Calculated properties

A neutral missing Sb atom in Al1 In1 N1 Sb1 (space group R3m) (28-atom cell) was studied in r²SCAN, where its density of states N(E) averaged over approximately EF ± 0.4 eV equals 0.179 states/eV per atom.

The (100) face of Co1 Mo1 Si1 (space group Pnma) (6.0 Å film) was studied in GGA-PBE, where its E_vac − E_CBM equals 4.6 eV.

A two-dimensional (2D) nanosheet of As2 Pd1 (space group I4/mmm) (3 layers) was studied in LDA (VWN), where its theoretical energy gap equals 0.0 eV.

Within PBE+D3(BJ), I at the Te position (next to 3 Nb) in Nb1 Se2 Te2 W1 (space group P3m1) (1 in 8) is found to have a substitution energy of -0.7 eV.

Ga substituting for Cd in CdZn3S3Se (space group R3m) (1 in 4) was studied in GGA-PBEsol, where its a equals 7.859 angstrom, its c equals 9.555 angstrom, its average nearest-neighbor distance at the 4-coordinate dopant site equals 2.393 angstrom and its relative change in mean atomic volume equals -0.048 %.

Within GGA-PBEsol, Ga1 In2 N6 Sc3 (space group Pm) (remark: doubtful: the cell and its end members may not have kept one structure) is found to have an excess enthalpy over a mechanical mixture of P21/m Sc₂InN₃ and P21/m Ga₂InN₃ of 31.04 meV per atom.

Ge2 Mg1 O4 Sn1 (space group Amm2) was studied in r²SCAN, where its electron effective mass equals 0.52 m_e.

Within rev-vdW-DF2, P at the Se position (site 1 of 2) in Pt1 S2 Se2 Sn1 (space group P3m1) (1 in 8) (remark: doubtful: the moment doesn't fit the electron count, so bands are partly filled on this k-mesh) is found to have a total magnetization of the cell of 0.776 μ_B and a maximum local spin moment of 0.089 μ_B.

ordered Si₀.₅Ge₀.₅O₂ (space group P2₁) was studied in GGA-PBEsol, where its theoretical energy gap equals 4.2 eV.

Within GGA-PBE, Cu at the Co position in C15 TaCo₂ (1 in 16) is found to have a density of states N(E) averaged over approximately EF ± 0.4 eV of 1.411 states/eV per atom, a spin polarisation near the Fermi level of -7.76 % and a maximum local spin moment of 0.249 μ_B.

ordered Ta₀.₅Nb₁.₅O₅ (space group Cm) was studied in GGA-PBEsol, where its mean atomic volume equals 14 A^3/atom.

Within GGA-PBE, Ge at the Al position (next to 6 Al, 2 Cu, 2 Mo and 2 W) in Al5 Cu1 Mo1 W1 (space group P4/mmm) (5% Ge) is found to have a density of states N(E) averaged over approximately EF ± 0.4 eV of 0.205 states/eV per atom.

Within r²SCAN, the (101̄0) face of Cr₂GaC MAX phase (space group P6₃/mmc) (9.8 Å film) is found to have a density of states N(E) averaged over approximately EF ± 0.2 eV of 0.546 states/eV per atom, a spin polarisation near the Fermi level of 13.39 % and a maximum local spin moment of 2.278 μ_B.

The (101̄0) face of Al1 Au2 Mg1 (space group P6₃/mmc) (11.5 Å film) was studied in PBE+D3, where its work function φ equals 4.2 eV.

Within WC, a sheet of SnSTe (space group P3m1) (1 layer) is found to have a density of states N(E) averaged over approximately EF ± 0.2 eV of 0.388 states/eV per atom.

Within GGA-PBEsol, ordered Hf₁.₅Zr₁.₅N₄ (space group R3̄m) is found to have a ρ_calc of 8.301 g cm⁻³, an average distance from each atom to its closest neighbor of 2.115 angstrom, an a of 6.379 angstrom, a c of 15.69 angstrom, a mean separation ⟨d⟩ between hafnium and its 4 closest neighbors of 2.179 angstrom and a mean separation ⟨d⟩ between zirconium and its 4 closest neighbors of 2.125 angstrom.